Calculated properties

substrate-free ZrO2 film with a thickness of 6 cation layers, cut parallel to the (001) plane of the polar Pca21 crystal, P ∥ c, 1×2 cell, 1 O²⁻ moved (P− face → P+ face) per 53 Å² | r2SCAN+rVV10 (remark: not checked against measurements; the k-mesh can miss a band edge) | electron affinity (from the bulk band edge, polarization's positive face): 3.01 eV | electron affinity (from the bulk band edge, polarization's negative face): 3.61 eV
unsupported (112) nanosheet comprising 8 cationic layers of t-HfO2 (P42/nmc), Miller indices based on a 3.6 × 3.6 × 5.2 Å unit cell, each surface carrying 1 extra O in peroxide form per 36 Å² cell | r2SCAN+rVV10 (remark: not checked against measurements; the k-mesh can miss a band edge) | electron affinity (from the bulk band edge, face with the higher vacuum level): 3.44 eV | electron affinity (from the bulk band edge, face with the lower vacuum level): 2.38 eV
a free-standing (110) film of 6 cation layers cut from tetragonal (P42/nmc) Hf0.5Zr0.5O2, indexed on a 3.6 × 3.6 × 5.2 Å cell, Hf and Zr in alternate planes, 2×1 cell, bare, held to its symmetry | one-shot HSE06 on r2SCAN+rVV10 orbitals and geometries (remark: not checked against measurements; keeps its phase only while its symmetry is held; the k-mesh can miss a band edge) | electron affinity (from the bulk band edge, mean of both faces): 2.85 eV